First-principles data

Within harmonic transition-state theory on r2SCAN+rVV10//rev-vdW-DF2, (CH₃)₃CNH₂* → (CH₃)₃CNH* + H* on Mo(110) already carrying 2.7 × 10¹⁴ CH₂CHCH₂/cm² (supercell area of 1.12 nm²) (remark: the same calculation in rev-vdW-DF2 missed its lab check on clean surfaces' barriers; the barrier may be too high, as the path starts above the reactants' lowest state; any barrier to entering the layer is left out; may be too fast, as any rise to the separated fragments isn't counted) is found to have a base-10 logarithm of the reaction probability per incident gas molecule at 300 °C, if not blocked by the layer of -2.7. Within harmonic transition-state theory on rev-vdW-DF2, H loss from adsorbed CH₃CH₂OH to give CH₃CH₂O* and H* on Rh(111) after preadsorption of 1.9 C5H5 per nm² (supercell area of 1.57 nm²) (remark: this method missed its lab check on clean surfaces' barriers; any barrier to entering the layer is left out) is found to have a base-10 logarithm of the reaction probability per incident gas molecule at 300 °C, if not blocked by the layer of -2.7. H loss from adsorbed CH₃OH to give CH₃O* and H* on Ir(111) after preadsorption of 1.9 C5H5 per nm² (supercell area of 1.61 nm²) was studied in harmonic transition-state theory on rev-vdW-DF2 (remark: this method missed its lab check on clean surfaces' barriers; the layer has a lower arrangement that the search missed; any barrier to entering the layer is left out), where its base-10 logarithm of the reaction probability per incident gas molecule at 300 °C, if not blocked by the layer equals -3.4. the reaction CH3OH* → CH2OH* + H* on Ru(10-15) precovered with 1.2 dmbd per nm² (1.69 nm² cell, dmbd: 2,3-dimethylbutadiene) was studied in harmonic transition-state theory on optB88-vdW//rev-vdW-DF2 (remark: the same calculation in rev-vdW-DF2 missed its lab check on clean surfaces' barriers; any barrier to entering the layer is left out), where its base-10 logarithm of the reaction probability per incident gas molecule at 300 °C, if not blocked by the layer equals 0.0.